Calculated properties

| Crystal | Space group | Case | Functional | Result |
|---|---|---|---|---|
| CTe2 | #136 | - | SevenNet-0+D3(BJ) (machine-learned potential) | mean atomic volume 34 Å³/atom |
| Ba2O6TiW | #225 | at the lattice parameters of Sr2WTiO6 | LDA | density of states within about 0.2 eV of the Fermi energy 0.260 states/eV per atom |
| GaSc5Te4 | #87 | under 0.5 GPa | PBEsol | calculated band gap 0.0 eV |
| Ag5Al4 | #71 | biaxially strained by -1.2% in the (010) plane | r2SCAN | mean atomic volume 16 Å³/atom |